Calculated properties

1. InGa₂AsSb₂ [P3m1, #156], v_Sb⁰ (next to 4 Ga), 24-atom supercell, elemental reference states: DFT (PBEsol) (remark: doubtful) formation energy 2.59 eV
2. Ti₃NbB₄ [Pm, #6], v_B⁰ (site 1 of 4), -2.4% biaxial strain in the (010) plane of the ordered structure, 32-atom supercell, referenced to the pure elements: DFT (PBEsol) (remark: doubtful: it includes the strain energy of another functional's geometry) formation energy 3.23 eV
3. dhcp Al [P6₃/mmc, #194], Alᵢ⁰, 36-atom supercell, elemental reference states: MEAM (force field) formation energy 2.77 eV
4. BaHfO₂S [P4mm, #99], v_Hf⁰, 30-atom supercell, elemental reference states: SevenNet-l3i5 (machine-learned potential) formation energy 12.80 eV
5. AlB2-type HfB2 [P6/mmm], neutral B vacancy, 24-atom cell, Hf-rich: DFT (PBEsol) formation energy 2.18 eV
6. C14 HfAl₂ [P6₃/mmc, #194], v_Hf⁰, Hf-rich environment, 36 atoms per supercell: DFT-LDA (remark: doubtful: it includes the strain energy of another functional's geometry) formation energy 3.03 eV
7. 2H-MoS2 [P63/mmc], neutral S vacancy, 24-atom cell, S-rich: r2SCAN+rVV10 (remark: doubtful: it includes the strain energy of another functional's geometry) formation energy 3.21 eV
8. CuSe2 [Pnnm], neutral Cu vacancy, 24-atom cell, Se-rich: DFT (PBE) (remark: doubtful: it includes the strain energy of another functional's geometry) formation energy 0.28 eV